First-principles data

r²SCAN gives ScSe₂ [#12] a second-order elastic constant C11 of 145 GPa, a second-order elastic constant C12 of 49.3 GPa, a second-order elastic constant C13 of 41.8 GPa, a second-order elastic constant C22 of 77.1 GPa, a second-order elastic constant C23 of 57.2 GPa and a second-order elastic constant C33 of 110 GPa.